Calculated properties

With r2SCAN+rVV10, we obtain for Sb at the S position in cubic BeCd<sub>3</sub>S<sub>4</sub> [P-43m] (1 out of 16) a total spin moment m<sub>s</sub> of the cell of 1 Bohr magnetons and a largest local magnetic moment (spin contribution) of 0.208 Bohr magnetons.
Calculations on a neutral P vacancy in Fr2AsP2 [Fmmm] (30-atom cell) with r2SCAN yield a total spin moment m<sub>s</sub> of the cell of 1 Bohr magnetons and a largest local magnetic moment (spin contribution) of 0.229 Bohr magnetons.
Calculations on Sc at the Te position (3-fold site) in tetragonal Ga<sub>2</sub>Te<sub>5</sub> [I4/m] (1 out of 20) with PBEsol (remark: doubtful: the moment doesn't fit the electron count, so bands are partly filled on this k-mesh) yield a total spin moment m<sub>s</sub> of the cell of 0.857 Bohr magnetons and a largest local magnetic moment (spin contribution) of 0.174 Bohr magnetons.
With PBEsol, we obtain for Cu at the Mg position in tetragonal MgTa<sub>2</sub>O<sub>6</sub> [P4<sub>2</sub>/mnm] (1 out of 4) a total spin moment m<sub>s</sub> of the cell of 1 Bohr magnetons and a largest local magnetic moment (spin contribution) of 0.625 Bohr magnetons.
Calculations on a neutral vacant Mg site (site 3 of 3) in tetragonal Mg<sub>6</sub>VFeO<sub>8</sub> [P4/mmm] (supercell size: 32 atoms) with rMS-RPBEl yield a total spin moment m<sub>s</sub> of the cell of 12.29 Bohr magnetons and a largest local magnetic moment (spin contribution) of 3.653 Bohr magnetons.
With GAM, we obtain for a neutral vacant Al site (site 5 of 6) in rhombohedral GaAl<sub>6</sub>Sb<sub>7</sub> [R3m] (supercell size: 42 atoms) (remark: doubtful) a total spin moment m<sub>s</sub> of the cell of 1 Bohr magnetons.
Calculations on a neutral vacant Cl site in monoclinic Cs<sub>2</sub>HfF<sub>4</sub>Cl<sub>2</sub> [C2/m] (supercell size: 36 atoms) with PBEsol yield a total spin moment m<sub>s</sub> of the cell of 1 Bohr magnetons.
With r2SCAN+rVV10, we obtain for N at the O position in orthorhombic H<sub>2</sub>MnOCl<sub>2</sub> [Pnma] (1 out of 8) a total spin moment m<sub>s</sub> of the cell of 39 Bohr magnetons and a largest local magnetic moment (spin contribution) of 4.345 Bohr magnetons.
With PBEsol, we obtain for Co at the Zn position in cubic spinel ZnGa<sub>2</sub>O<sub>4</sub> (1 out of 4) a total spin moment m<sub>s</sub> of the cell of 3 Bohr magnetons and a largest local magnetic moment (spin contribution) of 2.420 Bohr magnetons.
Calculations on Ag at the Sr position (6-fold site) in tetragonal Sr<sub>3</sub>SiO<sub>5</sub> [P4/ncc] (1 out of 12) with r2SCAN-L yield a total spin moment m<sub>s</sub> of the cell of 1 Bohr magnetons and a largest local magnetic moment (spin contribution) of 0.356 Bohr magnetons.
With r2SCAN, we obtain for Re at the Cu position in CuMoO<sub>4</sub>-III (1 out of 4) (remark: not the ground state; doubtful: the run may have ended in a false, metastable or unconverged electronic or spin state) a total spin moment m<sub>s</sub> of the cell of 3.932 Bohr magnetons and a largest local magnetic moment (spin contribution) of 1.439 Bohr magnetons.
With rVV10, we obtain for W at the Bi position in rhombohedral GeBi<sub>2</sub>Te<sub>4</sub> [R-3m] (1 out of 8) a total spin moment m<sub>s</sub> of the cell of 3 Bohr magnetons and a largest local magnetic moment (spin contribution) of 1.882 Bohr magnetons.
Calculations on Si at the P position in CrVO4-type PVO<sub>4</sub> [Cmcm] (1 out of 6) with AM05 (remark: not the ground state) yield a total spin moment m<sub>s</sub> of the cell of 11 Bohr magnetons and a largest local magnetic moment (spin contribution) of 1.836 Bohr magnetons.
With r2SCANh, we obtain for P at the In position in TlSe-type InGaTe<sub>2</sub> [I4/mcm] (1 out of 8) a total spin moment m<sub>s</sub> of the cell of 2 Bohr magnetons and a largest local magnetic moment (spin contribution) of 0.741 Bohr magnetons.
With r2SCAN+D3(BJ), we obtain for Ru at the Sn position in tetragonal SnS<sub>2</sub> [I4<sub>1</sub>/amd] (1 out of 8) a total spin moment m<sub>s</sub> of the cell of 2 Bohr magnetons and a largest local magnetic moment (spin contribution) of 1.258 Bohr magnetons.
With optB88-vdW, we obtain for In at the Nb position in monoclinic Ba<sub>2</sub>LaNbO<sub>6</sub> [C2/m] (1 out of 4) (remark: doubtful: the moment doesn't fit the electron count, so bands are partly filled on this k-mesh) a total spin moment m<sub>s</sub> of the cell of 1.852 Bohr magnetons and a largest local magnetic moment (spin contribution) of 0.179 Bohr magnetons.
With BLYP+U, we obtain for Ni at the Al position in cubic AlN [F-43m] (1 out of 27) a total spin moment m<sub>s</sub> of the cell of 3.002 Bohr magnetons and a largest local magnetic moment (spin contribution) of 1.877 Bohr magnetons.
With PBEsol, we obtain for Er at the Y position in scheelite-type YVO<sub>4</sub> [I4<sub>1</sub>/a] (1 out of 8) a total spin moment m<sub>s</sub> of the cell of 3 Bohr magnetons and a largest local magnetic moment (spin contribution) of 2.885 Bohr magnetons.
With r2SCAN, we obtain for neutral S on the Mg site in rhombohedral Mg<sub>2</sub>CrCo<sub>3</sub>S<sub>8</sub> [R-3m] (supercell size: 28 atoms) (remark: not the ground state; doubtful: the moment doesn't fit the electron count, so bands are partly filled on this k-mesh) a total spin moment m<sub>s</sub> of the cell of 6.222 Bohr magnetons and a largest local magnetic moment (spin contribution) of 2.798 Bohr magnetons.
Calculations on O at the F position (next to 1 Ca and 2 V) in tetragonal CaVF<sub>4</sub> [I4<sub>1</sub>md] (1 out of 16) with r2SCAN yield a total spin moment m<sub>s</sub> of the cell of 11 Bohr magnetons and a largest local magnetic moment (spin contribution) of 2.408 Bohr magnetons.
Calculations on P at the S position (site 2 of 2) in rhombohedral ScBi<sub>3</sub>S<sub>6</sub> [R-3] (1 out of 24) with r2SCAN+D3(BJ) yield a total spin moment m<sub>s</sub> of the cell of 1 Bohr magnetons and a largest local magnetic moment (spin contribution) of 0.447 Bohr magnetons.
With HSE06, we obtain for neutral As on the In site (site 5 of 6) in trigonal In<sub>6</sub>N<sub>4</sub>PAs [P3m1] (supercell size: 36 atoms) (remark: doubtful) a total spin moment m<sub>s</sub> of the cell of 0.000 Bohr magnetons.
Calculations on In at the Cu position (site 2 of 2) in tetragonal SrCaCu<sub>2</sub>F<sub>8</sub> [I-4] (1 out of 8) with r2SCAN yield a total spin moment m<sub>s</sub> of the cell of 6 Bohr magnetons and a largest local magnetic moment (spin contribution) of 0.778 Bohr magnetons.
Calculations on a neutral vacant Sb site (next to 4 Ga) in monoclinic InGa<sub>4</sub>AlSb<sub>6</sub> [P2] (supercell size: 24 atoms) with TM (remark: doubtful) yield a total spin moment m<sub>s</sub> of the cell of 0.243 Bohr magnetons and a largest local magnetic moment (spin contribution) of 0.020 Bohr magnetons.
With DD-r2SCANH, we obtain for a neutral Sr interstitial in trigonal Cs<sub>2</sub>SrMnBr<sub>6</sub> [P-3m1] (supercell size: 30 atoms) a total spin moment m<sub>s</sub> of the cell of 15 Bohr magnetons and a largest local magnetic moment (spin contribution) of 4.741 Bohr magnetons.
With r2SCAN, we obtain for a neutral vacant Si site (site 2 of 2) in tetragonal NpSi<sub>3</sub> [P4/mmm] (supercell size: 32 atoms) (remark: doubtful) a total spin moment m<sub>s</sub> of the cell of 0.799 Bohr magnetons.
Calculations on a neutral vacant Ga site (site 2 of 8) in monoclinic Ga<sub>8</sub>As<sub>7</sub>Sb [Pm] (supercell size: 32 atoms) with r2SCAN (remark: doubtful: the moment doesn't fit the electron count, so bands are partly filled on this k-mesh) yield a total spin moment m<sub>s</sub> of the cell of 0.782 Bohr magnetons and a largest local magnetic moment (spin contribution) of 0.115 Bohr magnetons.
With r2SCAN, we obtain for a neutral Co interstitial in trigonal SrRhCoO<sub>6</sub> [P312] (supercell size: 27 atoms) a total spin moment m<sub>s</sub> of the cell of 3.022 Bohr magnetons and a largest local magnetic moment (spin contribution) of 0.560 Bohr magnetons.
Calculations on a neutral Sc vacancy in ScGaAlN3 [Cmc21] (24-atom cell) with LDA (remark: doubtful: the moment doesn't fit the electron count, so bands are partly filled on this k-mesh) yield a total spin moment m<sub>s</sub> of the cell of 1.897 Bohr magnetons and a largest local magnetic moment (spin contribution) of 1.064 Bohr magnetons.
Calculations on Si at the P position (site 3 of 4) in trigonal In<sub>2</sub>PAs [P3m1] (1 out of 12) with AM05 (remark: doubtful) yield a total spin moment m<sub>s</sub> of the cell of 0.005 Bohr magnetons and a largest local magnetic moment (spin contribution) of 0.001 Bohr magnetons.
Calculations on Zn at the B position (site 2 of 5) in rhombohedral Al<sub>2</sub>B<sub>5</sub>N<sub>7</sub> [R3m] (x_Zn = 20%) with LDA (remark: doubtful) yield a total spin moment m<sub>s</sub> of the cell of 0.240 Bohr magnetons and a largest local magnetic moment (spin contribution) of 0.209 Bohr magnetons.
Calculations on Ge at the Nb position in orthorhombic ScNbO<sub>4</sub> [Pnc2] (1 out of 8) with LDA yield a total spin moment m<sub>s</sub> of the cell of 1 Bohr magnetons and a largest local magnetic moment (spin contribution) of 0.226 Bohr magnetons.